Computed values

r2SCAN+U+rVV10 run on Ni5ZrO4(BO3)2 (Pmc21) finished: shear modulus = 71 GPa, Young's modulus of elasticity = 187 GPa
r²SCAN run on CaPd5As2 (Immm, no. 71) finished: shear modulus = 32 GPa, Young's modulus of elasticity = 89 GPa
r2SCAN+rVV10 run on Cu19Sn16 (P1, no. 1) finished: shear modulus = 48 GPa, Young's modulus of elasticity = 124 GPa
r2SCAN+U run on MgV3O8 (P21/c) finished: shear modulus = 46 GPa, Young's modulus of elasticity = 120 GPa